DFT results

Q: What does CCSD(T)//ωB97X-D3(BJ) give for ion-pair production in the gas phase (e + GeCl2I → GeCl2⁺ + I⁻ + e) (remark: not checked against measurements)?
A: The thermochemical reaction threshold ΔE(0 K) is 7.93 eV.

Task: estimate the r2SCAN-D4//ωB97X-D3(BJ) result for the gas-phase dissociative ionization e⁻ + NiCl2(SMe2) → NiCl(SMe2) + Cl⁺ + 2 e⁻ (remark: not checked against measurements; the double hybrid and the other functionals disagree).
Answer: thermochemical reaction threshold ΔE(0 K) 16.47 eV

Q: What does CCSD(T)//ωB97X-D3(BJ) give for the gas-phase EI fragmentation Rh(NO) + e⁻ → [NO]⁺ + Rh + 2e⁻ (remark: not checked against measurements; some of this molecule's thresholds have a large triples correction; a ground state's spin is unsure; an atom's spin-orbit lowering may be too small)?
A: The thermochemical reaction threshold ΔE(0 K) is 12.00 eV.

Task: estimate the r2SCAN-D4//ωB97X-D3(BJ) result for the gas-phase DEA reaction Ga(O)H + e⁻ → GaO⁻ + H (remark: not checked against measurements).
Answer: thermochemical reaction threshold ΔE(0 K) 0.50 eV

Q: What does r2SCAN-D4//ωB97X-D3(BJ) give for the gas-phase dissociative ionization e⁻ + HfCl(NMe2) → HfCl⁺ + NMe2 + 2 e⁻ (remark: not checked against measurements; the spin-orbit correction may lower a closed shell slightly too much)?
A: The thermochemical reaction threshold ΔE(0 K) is 10.90 eV.

Q: What does r2SCAN-D4//ωB97X-D3(BJ) give for the dissociative attachment process e + CF4 → F⁻ + CF3 in the gas phase (remark: not checked against measurements)?
A: The thermochemical reaction threshold ΔE(0 K) is 2.11 eV.

Q: What does r2SCAN-D4//ωB97X-D3(BJ) give for the fragmentation of an isolated SeH(NH2) molecule into SeH⁻ and NH2 upon electron attachment (remark: not checked against measurements)?
A: The thermochemical reaction threshold ΔE(0 K) is 0.08 eV.

Q: What does PBE0-D3(BJ)//ωB97X-D3(BJ) give for the gas-phase electron-impact dissociative ionization TaF2Cl2 + e⁻ → F⁺ + TaFCl2 + 2e⁻ (remark: not checked against measurements; a ground state's spin is unsure)?
A: The thermochemical reaction threshold ΔE(0 K) is 23.23 eV.